Calculated properties

K2SrCdF6 in P21/c by r2SCAN → E_f -3.18 eV/atom
RbKCeF6 in P-31c, No. 163 by r2SCAN → magnitude of the K quadrupole coupling constant 2.49 MHz, frequency of the uppermost K NQR line 1.25 MHz, V_zz at the Ce nucleus 13.4 ×10²¹ V/m², η of the EFG at Ce 0.00, V_zz at the F nucleus 2.30 ×10²¹ V/m², η of the EFG at F 0.20